Crystal & Method & Shortest bond from adsorbate Mo to surface Si [Å] & Shortest bond from adsorbate Mo to surface Mo [Å] & Shortest bond from adsorbate I to surface Si [Å] & Shortest bond from adsorbate O to surface Si [Å] & Shortest bond from adsorbate O to surface Mo [Å] & Longest Mo-I bond length within the adsorbate [Å] \\
\hline
MoO2I2 adsorbed on the Si-terminated (10-11) surface of hexagonal MoSi2 & rev-vdW-DF2 & 2.54 & 2.89 & 2.55 & 1.68 & 2.15 & 3.02 \\